DFT results

compound & case & theory & remark & frequency at which the cumulative κL reaches 50% of its total [THz] & phonon MFP Λ at κ_cum/κL = 50% [nm] \\
\hline
4H-silicon carbide & iron on the silicon site, 4H, Si(h) site, q = +1, 1 unpaired e⁻, no phonon–carrier scattering, defect density 1e20 cm⁻³, RTA at 300 K & r²SCAN + T-matrix and Boltzmann transport & this method missed its lab check on dopants that give free carriers; the defect's scattering is probably a little low; leaves out scattering by the defect's spin or reorientation & 3.3 & 1300 \\